formula, symmetry, system, theory, remark, result
"cleavage of hydrogen from surface-bound CH2CHCH, with CHCHCH and H both staying adsorbed, on θ-CuAl2(001) terminated by aluminum", -, -, harmonic transition-state theory on RPBE//rev-vdW-DF2, -, "log10 of the forward rate constant in s⁻¹ at 200 °C 2.8; log10 of the forward rate constant in s⁻¹ at 300 °C 4.5; log10 of the forward rate constant in s⁻¹ at 400 °C 5.8; log10(k_rev/s⁻¹) at 300 °C, per site at unit coverages 5.8"
H_i near the a-Al2O3/a-InGaZn4O7 interface, -, "z = 1.5 Å into a-Al2O3 (z = 0 at interface 2), nearest bonded atoms 1 O at q = +1 and 2 Al at q = -1, εF = ε_VBM of a-InGaZn4O7, μ set by molecular H2", HSE06, one site in one model; its depth differs with its charge; not checked against measurements, defect formation energy in charge state +1 -3.01 eV
"aqueous cleavage of the Si-O bond of SiF-O at a corner of the cage Si4O6, whose other corners bear H (a cluster model of SiO2) by HF2⁻", -, "3 additional explicit water molecules, 1 M etchant, associative mechanism", ωB97M-V/SMD//B3LYP-D4, this method missed its lab check, "ΔG‡(25 °C, largest rise from reactants or any earlier minimum) 33.2 kJ mol⁻¹; common logarithm of the transition-state theory (TST) rate per bond per second in 1 molar etchant at 25 °C 7.0; log k2 (Eyring, per bond, k2 in M⁻¹ s⁻¹, 25 °C, infinite dilution) 7.0"
gas-phase reaction SiMe2(NMe2)2 + NH3 → SiMe2(NH2)(NMe2) + HNMe2, -, -, CCSD(T)//PBE0-D3(BJ), not checked against measurements, reaction enthalpy at 298 K 4.6 kJ mol⁻¹
clean Cu(111), -, "RuO4 adsorbed on a full inhibitor layer of methanesulfonic acid (bound by MeSO3H → CH3SO3* + ½ H2; 5.4 per nm²), less one molecule per cell,, surface cell area 1.48 nm²", transition-state theory on optB88-vdW//r²SCAN+rVV10, "not checked against measurements; the inhibitors move aside, over an unknown barrier; the reference layer relaxed to a lower form; with estimated vibrations", "Ea(molecular desorption, 250 °C) in the Arrhenius rate law 1.43 eV; log10 of the rate constant for non-dissociative desorption in s⁻¹ at 150 °C -0.1; log10 of the rate constant for non-dissociative desorption in s⁻¹ at 250 °C 3.2; log10 of the rate constant for non-dissociative desorption in s⁻¹ at 350 °C 5.4"
B2 ScRu, Pm-3m, "(110) top surface, current along [001], single crystal with fully diffuse surfaces", r²SCAN + a Boltzmann size-effect model, not checked against measurements; its bulk resistivity comes from a calculation that missed its lab check, thin-film resistivity at 295 K and 5 nm thickness 11.1 μΩ cm; thin-film resistivity at 295 K and 10 nm thickness 8.89 μΩ cm; thin-film resistivity at 295 K and 20 nm thickness 7.75 μΩ cm
a-InGaZnO (In:Ga:Zn = 1:4:1), -, "O atom (neighbours Ga at 1.86 Å (which has 3 O), Ga at 1.90 Å (5 O), Ga at 1.90 Å (4 O); 2.12 Å from the defect) at an O vacancy (charge +1; the missing O was bonded to 3 Ga; nearest metals Ga at 1.6 Å, Ga at 1.8 Å, Ga at 2.4 Å, Ga at 3.6 Å and Ga at 3.7 Å)", r²SCAN, not checked against measurements; a learned potential made the glass; this form is never the stable one in HSE06, ¹⁷O Fermi contact term -70.2 MHz; principal ¹⁷O hyperfine coupling constant of smallest magnitude -58.7 MHz; intermediate-magnitude ¹⁷O A-tensor principal component -59.3 MHz; ¹⁷O hyperfine principal value (largest in magnitude) -92.4 MHz
hydroxylated m-ZrO2(-111) surface (4.5 bridging OH/nm²), -, "reaction OH* + Hacac → acac* + H2O (Hacac = acetylacetone (enol)), surface cell area 1.33 nm²", r²SCAN+rVV10, -, product-state length of the newly formed Zr–O bond 2.17 angstrom
RuCp2 adsorbed on amorphous SiO2 with 4.1 F per nm², -, "coverage 0.69 per nm², intact", HSE06-D3//r²SCAN+rVV10, "not checked against measurements; one small patch, and a learned potential made the glass; the surface is metastable, as it has a lower form", adsorption energy (negative if bound) -0.70 eV
Co(acac)3 adsorbed on Al/Co-terminated CoAl(110), -, acac: acetylacetonate, rev-vdW-DF2, -, zero-point energy change on adsorption (ΔZPE) -0.08 eV; net charge of the adsorbed species by Bader analysis -1.98 e; Δφ on adsorption at 1.6 nm² per adsorbate -1.45 eV; harmonic ν_max of the adsorbate 3116 1/cm
interstitial O at the Σ3 (112)[1-10] symmetric tilt grain boundary in CsCl-type NiAl, -, one solute atom per 0.80 nm², r²SCAN, not checked against measurements, "Rice-Wang change in work of separation per solute atom, solute at its most stable site on either fracture surface (negative if embrittling) -1.90 eV; change in work of separation per area, solute in the most favourable surface site on either side of the fracture -0.38 J m⁻²; segregation energy at the free surface for the solute in its preferred site on either fracture surface, zero at an interstitial site in bulk NiAl (negative = segregates) -2.97 eV"
the gas-phase reaction BMe3(NH2Me) → BMe3 + MeNH2, -, -, a collision-limit estimate on ωB97M-V//PBE0-D3(BJ), not checked against measurements, upper-limit estimate of log10(k∞ / s⁻¹) at T = 200 °C 11.5; upper-limit estimate of log10(k∞ / s⁻¹) at T = 300 °C 12.8